{"formula": "Cd3Te2Se", "sg": "Cc, No. 9", "case": "lithium-on-cadmium substitution, site 4a at 0 0.08 0, in the growth that favours it most", "xc": "r²SCAN+rVV10 with HSE06 band edges", "defect formation energy at the valence band maximum (q = 0) [eV]": 1.05, "defect formation energy at the valence band maximum (q = -1) [eV]": 1.11}
{"formula": "Cd2Sn2SbP3", "sg": "C2, No. 5", "case": "(20-1)-oriented surface, outermost layer half a layer of P, subsurface Cd, from the bulk band edges", "xc": "HSE", "ionization potential (IP) [eV]": 5.21}
{"formula": "HgP2", "sg": "Pna2_1, No. 33", "case": "oxygen-on-phosphorus substitution, site 4a at 0.01 0.73 0.15, in the growth that favours it most", "xc": "r²SCAN with HSE06 band edges", "defect formation energy at the valence band maximum (q = +1) [eV]": 0.97, "defect formation energy at the valence band maximum (q = 0) [eV]": 2.27, "defect formation energy at the valence band maximum (q = -1) [eV]": 3.10}
{"formula": "KNaTeO3·3H2O", "sg": "P31c, No. 159", "case": "(10-10)-oriented surface, outermost layer half a layer of Te2O2, subsurface H", "xc": "r²SCAN", "mean tensile surface stress (τ11 + τ22)/2 [N/m]": 0.0}